Calculated properties

According to rev-vdW-DF2//r2SCAN+rVV10, the reaction O-H* + HfCp(OMe)3 → O-Hf(C5H5)(OMe)2* + MeOH (HfCp(OMe)3 = (cyclopentadienyl)trimethoxohafnium) at a full inhibitor layer of acetic acid (bound by AcOH + OH* → C2H3O2* + H2O; 6.7 per nm²), less one molecule per cell, on amorphous HfO2 with 6.7×10¹⁴ OH/cm² (1.19 nm² periodic slab model) (remark: not checked against measurements; one patch of a glass that a learned potential made; other bonds change too) has an energy of the separated products relative to the separated reactants of 0.22 eV.
At the optB88-vdW//r2SCAN+rVV10 level, the reaction Ru(EtCp)2 → C14H17Ru* + H* (by C-H scission, with the H going to the surface's N; Ru(EtCp)2 = bis(ethylcyclopentadienyl)ruthenium) on bare W2N(001) isostructural with tetragonal β-Mo2N (1.46 nm² periodic slab model) (remark: r2SCAN+rVV10 missed its lab check on barriers; crowded by its periodic images; its electronic state is in doubt; the adsorbed molecule has a nearly broken bond; the slab has a lower form) shows a ΔE‡ (from the adsorbed state) of 1.94 eV.
At the ωB97M-V//r2SCAN+rVV10 level, TiCl4 adsorbed on a full inhibitor layer of (dimethylamino)trimethylsilane (bound by SiMe3(NMe2) + H* → SiC3H9* + C2H7N; 3.4 per nm²), less one molecule per cell, on amorphous TiO2 with 4.1×10¹⁴ OH/cm² (1.46 nm² periodic slab model) (remark: not checked against measurements; includes a rearrangement of the surface; it binds more strongly between the inhibitors; one patch of a glass that a learned potential made) shows an adsorption energy of the intact molecule, negative when bound of -1.17 eV.
According to optB88-vdW//r2SCAN+rVV10, bis(ethylcyclopentadienyl)ruthenium adsorbed on a full inhibitor layer of diethyl sulfide (bound by Et2S → C2H5S* + C2H5*; 2.2 per nm²) on bare TiN(100) (1.78 nm² cell) (remark: not checked against measurements) has an adsorption energy of the intact molecule, negative when bound of -1.08 eV.
At the r2SCAN+rVV10 level, H2 adsorbed on amorphous MoO3 with 4.1 OH per nm² (a model of molybdenum's native oxide), carrying the product of Ru(PhEt)(Et-chd) → Ru(PhEt)* + Et-chd (1.46 nm² periodic slab model) (remark: not checked against measurements; a structure isn't fully relaxed; includes a rearrangement of the surface; its electronic state is in doubt; one patch of a glass that a learned potential made; the precursor's own reaction is doubtful) shows an adsorption energy of the intact molecule, negative when bound of -0.28 eV.
At the transition-state theory on HSE06-D3(BJ)//r2SCAN+rVV10 level, the reaction C4H7O2* + H2 → nPrCOOH + H* at a full inhibitor layer of butanoic acid (bound by nPrCOOH + OH* → C4H7O2* + H2O; 3.4 per nm²) on amorphous SiO2 with 4.1×10¹⁴ OH/cm² (1.45 nm² periodic slab, gas held at 10 Pa) (remark: r2SCAN+rVV10 missed its lab check on layers' densities and losses; a lower path may exist; one patch of a glass that a learned potential made; the loss may only thin the layer; the saddle covers only part of the step; the slab has a lower form) shows a log10 of the net rate per site in s⁻¹ at 150 °C, ignoring competing reactions of -15.5, a log10 of the net rate per site in s⁻¹ at 250 °C, ignoring competing reactions of -12.1, a log10 of the net rate per site in s⁻¹ at 350 °C, ignoring competing reactions of -9.9 and a log10 of the net rate per site in s⁻¹ at 450 °C, ignoring competing reactions of -8.2.
According to transition-state theory on optB88-vdW//r2SCAN+rVV10, H2 adsorbed on Cu2O(100) with 5.6 bridging OH per nm² (a model of copper's native oxide), carrying the product of O-H* + Mo(NtBu)2(NMe2)2 → O-Mo(NtBu)2(NMe2)* + HNMe2 (1.43 nm² periodic slab model) (remark: not checked against measurements) has a log10 k_des (k_des in s⁻¹) for desorption of the intact molecule at 150 °C of 12.8, a log10 k_des (k_des in s⁻¹) for desorption of the intact molecule at 250 °C of 12.9, a log10 k_des (k_des in s⁻¹) for desorption of the intact molecule at 350 °C of 12.9 and a log10 k_des (k_des in s⁻¹) for desorption of the intact molecule at 450 °C of 12.9.
According to transition-state theory on r2SCAN+rVV10, the reaction Ru(PhEt)(Et-chd) → Ru(PhEt)* + Et-chd (Ru(PhEt)(Et-chd) = (1-ethyl-1,4-cyclohexadiene)(ethylbenzene)ruthenium) on amorphous Si2N2O substrate exposing 1.7 NH2, 3.4 OH and 3.4 NH sites per square nanometer (1.18 nm² periodic slab, gas held at 10 Pa) (remark: this method missed its lab check on sticking probabilities; a lower path may exist; an upper limit; from a constrained structure, not a true saddle; its edge-sharing tetrahedra may be unusually reactive; one patch of a glass that a learned potential made; the slab has a lower form; with estimated vibrations) has a log10 of the net rate per site in s⁻¹ at 150 °C, ignoring competing reactions of -22.8, a log10 of the net rate per site in s⁻¹ at 250 °C, ignoring competing reactions of -18.8, a log10 of the net rate per site in s⁻¹ at 350 °C, ignoring competing reactions of -16.2 and a log10 of the net rate per site in s⁻¹ at 450 °C, ignoring competing reactions of -14.2.
According to transition-state theory on rev-vdW-DF2//r2SCAN+rVV10, Mo(CO)6 adsorbed on a full inhibitor layer of octylphosphonic acid (bound by OctPO3H2 + NH2* → PC8H18O3* + NH3; 4.3 per nm²) on a-Si3N4 with 4.3 NH2/nm² and 4.3 NH/nm² (1.16 nm² periodic slab, gas held at 10 Pa) (remark: not checked against measurements; one patch of a glass that a learned potential made; the slab has a lower form; with estimated vibrations) has a base-10 logarithm of the equilibrium fractional coverage of the intact adsorbate at 250 °C, without reactions of -9.6.
At the rev-vdW-DF2//r2SCAN+rVV10 level, the reaction WF6 → WF5* + F* at a full inhibitor layer of bis(dimethylamino)dimethylsilane (bound by SiMe2(NMe2)2 → SiC4H12N* + C2H6N*; 1.3 per nm²), less one molecule per cell, on bare W(110) surface (1.48 nm² periodic slab model) (remark: not checked against measurements) shows an ETS relative to the separated reactants of -1.93 eV, a ΔE‡ (from the adsorbed state) of 0.42 eV and a TS energy on the inhibited surface relative to that on the uninhibited surface, each at its best site of -0.36 eV.
At the transition-state theory on r2SCAN+rVV10 level, the reaction GaCl3 → GaCl2* + Cl* at a full inhibitor layer of aniline (bound by aniline + OH* → C6H6N* + H2O; 4.5 per nm²) on amorphous Al2O3 with 7.2×10¹⁴ OH/cm² (1.11 nm² periodic slab, gas held at 10 Pa) (remark: not checked against measurements; in the adsorbed product the ligand only bridges to the surface; one patch of a glass that a learned potential made; the product can fall back, so it assumes a further step that takes 1 s; the slab has a lower form; with estimated vibrations) shows a log10 of the net rate per site in s⁻¹ at 150 °C, ignoring competing reactions of -14.6, a log10 of the net rate per site in s⁻¹ at 250 °C, ignoring competing reactions of -14.4 and a log10 of the net rate per site in s⁻¹ at 350 °C, ignoring competing reactions of -14.3.
According to r2SCAN+rVV10, the reaction O-H* + Ru(EtCp)2 → O-Ru(EtCp)* + EtCpH (Ru(EtCp)2 = bis(ethylcyclopentadienyl)ruthenium) at a full inhibitor layer of bis(dimethylamino)dimethylsilane (bound by SiMe2(NMe2)2 + H* → SiC4H12N* + C2H7N; 1.9 per nm²) on disordered RuO2 layer on Ru(0001), with 3.8 OH per nm² (a model of ruthenium's native oxide) (1.57 nm² periodic slab model) (remark: a spectator ligand has slipped on or left its metal; one patch of a glass that a learned potential made) has a Bader net atomic charge of the reacting H at the saddle point of 0.29 e, a Bader net atomic charge of the reacting Ru at the saddle point of 1.09 e and a Bader net atomic charge of the reacting C at the saddle point of -0.20 e.